DFT results

| Compound | Case | Functional | Remark | Electric quadrupole coupling constant C_Q of the O-17 nucleus [MHz] |
|---|---|---|---|---|
| amorphous InGaZnO4 (cooled at 270 K/ps) | O atom (bonded to 1 In, 2 Ga and 1 Zn at 1.88 to 2.28 Å), defect-free, quenched sample 4 | r2SCAN with semicore states | such values missed their lab check; a learned potential made the glass | 4.89 |